[binary-encounter-Bethe (BEB) theory on Hartree-Fock orbitals with an ωB97M-V threshold] gaseous MgCl(SH), name: chloro(sulfanyl)magnesium (remark: not checked against measurements): σ_ion (total, electron impact, 10 eV) = 0.0189 Å², σ_ion (total, electron impact, 12 eV) = 0.508 Å², σ_ion (total, electron impact, 15 eV) = 2.18 Å², σ_ion (total, electron impact, 20 eV) = 4.86 Å², σ_ion (total, electron impact, 30 eV) = 7.87 Å², σ_ion (total, electron impact, 50 eV) = 9.81 Å²
[transition-state theory on rev-vdW-DF2//r2SCAN+rVV10] clean copper (111) surface, reaction [C5HF6O2]* + HfCl4 → Cl* + [C5HF6O2]HfCl3* at a full inhibitor layer of hexafluoroacetylacetone (enol) (bound by Hhfac → C5HO2F6* + ½ H2; 2.7 per nm²), 1.48 nm² periodic slab, gas held at 10 Pa (remark: not checked against measurements; a higher saddle may lie on the way; a product has no bond to the surface, and might desorb; from a constrained structure, not a true saddle; the top may be a constrained point on the way into the layer; with estimated vibrations): common logarithm of the rate coefficient for the reverse process (per second) at 250 °C = -4.3
[DD-RSH-CAM] ordered In0.125Al0.875N in #8, Be_In center, atomically ordered alloy: dNN(Be–N) at q = +3 = 1.59 angstrom, Be off-site displacement, q = +3 = 0.64 angstrom, dNN(Be–N) at q = 0 = 1.71 angstrom, Be off-site displacement, q = 0 = 0.43 angstrom, dNN(Be–N) at q = -1 = 1.81 angstrom, Be off-site displacement, q = -1 = 0.03 angstrom
[r2SCAN+rVV10] tetragonal (P42/nmc) ZrO2 with La on 12.5% of the cation sites and compensating vacancies on 3.12% of the O sites, stress-free, one quasi-random Zr28La4O62 cell: average Bader charge per La atom = 2.15 e, average Bader charge per Zr atom = 2.69 e, average Bader charge per O atom = -1.35 e
[scalar-relativistic PBE0] neutral Rb atom interacting with a neutral Pb atom in vacuum, state: lowest found, energy reference: free atoms (remark: not checked against measurements; lacks spin-orbit coupling, which matters here): pair interaction energy at an interatomic distance of 1.8 Å = 14.58 eV, pair interaction energy at an interatomic distance of 2 Å = 7.325 eV, pair interaction energy at an interatomic distance of 2.2 Å = 3.614 eV, pair interaction energy at an interatomic distance of 2.4 Å = 1.491 eV, pair interaction energy at an interatomic distance of 2.6 Å = 0.120 eV, pair interaction energy at an interatomic distance of 2.8 Å = -0.649 eV
[r2SCAN meta-GGA] amorphous In-Ga-Zn oxide (In:Ga:Zn = 3:2:1), In atom (neighbours O at 2.00, 2.12, 2.16 and 2.19 Å; nearest metal Ga at 2.83 Å; 1.94 Å from the defect) at an O vacancy (charge +1; the missing O was bonded to 3 In and 1 Ga; nearest metals Ga at 1.5 Å, In at 1.9 Å, In at 2.3 Å, In at 2.9 Å and Ga at 3.7 Å) (remark: not checked against measurements; a learned potential made the glass; this method's Ga and In couplings were 30 to 70% too small in two measured radicals; the isotropic part lacks core polarization; this form is never the stable one in HSE06): isotropic part of the ¹¹⁵In hyperfine tensor = 786 MHz, smallest-magnitude principal value of the ¹¹⁵In hyperfine tensor = 727 MHz, principal ¹¹⁵In hyperfine coupling constant of intermediate magnitude = 731 MHz, principal value of A(¹¹⁵In) with the largest magnitude = 900 MHz
[r2SCAN+rVV10] anatase TiO2:Y,Li (2 Y replacing Ti, 2 interstitial Li, 8-formula-unit cell), lowest in energy of the arrangements tried, relaxed to σij = 0, P-1 space group (remark: not checked against measurements; the anatase cell is partly reconstructed): effective coordination number of Y = 6.7, maximum displacement of yttrium atoms from their ideal sites = 0.65 angstrom, maximum displacement of oxygen atoms from their ideal sites = 1.01 angstrom, average Li bond length = 1.912 angstrom, length of the shortest bond to any lithium atom = 1.872 angstrom, effective coordination number of Li = 5
[r2SCAN meta-GGA] a-InGaZnO4, O atom (bonded to 2 In and 2 Ga; 3.59 Å from the defect) at interstitial H (charge -1; as a hydroxyl; nearest metals Ga at 2.5 Å, In at 2.6 Å, Zn at 2.8 Å, Zn at 2.9 Å and In at 3.1 Å) (remark: such values missed their lab check; a learned potential made the glass; it may ionize in a larger cell; metals trap two of the electrons, and in HSE06 such forms are almost never as stable as charge +1): NQCC C_Q for ¹⁷O = 2.52 MHz, EFG asymmetry parameter η = 0.69
[r2SCAN+rVV10//rev-vdW-DF2] loss of one I atom from adsorbed Al(CH3)I to the Mo(111) surface, leaving Al(CH3)* and I* (remark: the same calculation in rev-vdW-DF2 missed its lab check; no saddle, as the path falls straight to the products; the top lies below the separated reactants or products): ΔE_max of the proposed path vs. adsorbed reactant = -0.06 eV
[HSE06 on r2SCAN geometries] amorphous ternary oxide containing indium and zinc in a mole ratio of 1 to 1, Zn atom (bonded to 4 O at 1.93 to 2.07 Å), no defects, quench #3 (remark: such values missed their lab check; a learned potential made the glass): ⁶⁷Zn quadrupolar coupling constant C_Q = 15.8 MHz
[DFT (PBEsol)] clean Si(001)-(2×1) surface, band of the twist of SiH2 bonded to C and Ge (mixed with the rock of CH3 bonded to Si; one mode per cell) at the reacting site after the step SiH3CH3(g) → SiH2CH3* + H* (at neighbouring atoms of two dimers in one row (bare Si and bare Ge)), simulation cell of 2.4 nm² (remark: the product may have lower forms): harmonic vibrational frequency = 573 cm-1
[rev-vdW-DF2] reaction CHC* → CH* + C* on Al/Sc-terminated Al3Sc(111) precovered with 13.8 N per nm², A = 1.16 nm² (remark: this method missed its lab check on clean surfaces' barriers; the surface itself rearranges; the layer rearranges into a lower form than its reference; the layer has a lower arrangement that the search missed; the barrier may be too high, as the path starts above the reactants' lowest state; counts from the reactant's rearranged layer; the top may be too high, as its layer is in a higher form than the reactant's; the layer is metastable): barrier height from the adsorbed reactant to the transition state = 2.83 eV